First-principles data

formula, space group, theory, hole-band spin splitting [meV], linear-in-k valence-band spin-splitting parameter [eV Å], spin-orbit-induced spin splitting in the conduction band [meV], spin-splitting coefficient α_CB [eV Å]
triclinic C36H34N4O4, "P-1, No. 2", r2SCAN+SOC, 0.00, 0.00, 0.00, 0.00